PET-OMat-S (machine-learned potential) predicts that substitutional gallium on the boron site in AlB2-type scandium diboride (1 in 16) has a substitution energy of 2.4 eV.
vdW-DF-cx predicts that substitutional arsenic on the tellurium site in AgInSeTe [R3m, no. 160] (1 in 7) (remark: doubtful: it includes the strain energy of another functional's geometry) has a substitution energy of 0.6 eV.
PBEsol gives substitutional lead on the silver site (16-fold site) in Au₇Ag₆ [R3̄m, no. 166] (1 in 24) a substitution energy of -0.1 eV.
LDA predicts that substitutional aluminum on the cobalt site in C15 TaCo₂ (1 in 16) (remark: doubtful: it includes the strain energy of another functional's geometry) has a substitution energy of -0.8 eV.
MACE-MPA-0 (machine-learned potential) predicts that substitutional cerium in bcc molybdenum (1 in 32) has a substitution energy of 1.4 eV.
r2SCAN+rVV10 gives substitutional cadmium on the aluminum site in GaAlS₂Se [Cm, no. 8] (1 in 6) (remark: doubtful: it includes the strain energy of another functional's geometry) a substitution energy of 2.2 eV.
PET-OMAD-S (machine-learned potential) gives Au substituting for Pd in Cs2PdTe2 [Pbam] (1 in 8) a substitution energy of 0.5 eV.
r2SCAN gives Bi substituting for Se in Pb2SeTe [Pmm2] (1 in 8) a substitution energy of 2.0 eV.
PBEsol+D3(BJ) predicts that Al substituting for Zn (site 2 of 4) in HgZn2SSe2 [Pm] (1 in 8) (remark: doubtful: it includes the strain energy of another functional's geometry) has a substitution energy of 0.4 eV.
PET-OMat-S (machine-learned potential) predicts that substitutional sodium on the zirconium site (12-fold site) in Zr₅Te₄ [I4/m, no. 87] (1 in 15) has a substitution energy of 1.8 eV.
r2SCAN+rVV10 predicts that substitutional germanium on the indium site (next to 4 Sb) in In₅P₂AsSb₂ [F222, no. 22] (1 in 15) has a substitution energy of 1.2 eV.
r2SCAN predicts that Al substituting for Zn in HgZnTe2 [P63mc] (1 in 8) (remark: doubtful) has a substitution energy of 0.8 eV.